Formula & Space group & Theory & Result \\
\hline
Ge$_3$Te$_4$ & R$\bar{3}$m & r2SCAN+rVV10 & E$_{exf}$ 23.4 meV/Å²; exfoliation energy excluding the vdW contribution 7.21 meV/Å² \\
romarchite (tin monoxide) & - & r2SCAN+rVV10 & E$_{exf}$ 30.7 meV/Å² \\